Computed values

Formula, Method, Remark, Transition level above valence band (0/-1) [eV], Transition level below conduction band (0/-1) [eV], Transition level below conduction band (-1/-2) [eV]
Cu_Mo defect in a free-standing 2H-MoTe2 monolayer, rev-vdW-DF2, such values missed their lab check, 0.55, 0.56, -0.32